DFT results

Formula  Space group  Case  Method  Work function [eV]
LaNbSi  #129  (001) surface  r2SCAN  2.2